DFT results

Within DFT-PBEsol, tetragonal Zr₂WAu in P4/mmm (remark: without LO-TO splitting) is found to have an ω_max(Γ) of 231 cm⁻¹. Within PET-OMAD-S (machine-learned potential), hexagonal YZnPb in P6₃/mmc (remark: without LO-TO splitting) is found to have an ω_max(Γ) of 190 cm⁻¹. Within DFT-PBEsol, orthorhombic LaIrGaSi in Cmcm (remark: without LO-TO splitting) is found to have an ω_max(Γ) of 331 cm⁻¹. trigonal Sr₃Ga₃Ge₂TaO₁₄ in P321 was studied in DFT-PBEsol (remark: without LO-TO splitting), where its ω_max(Γ) equals 800 cm⁻¹.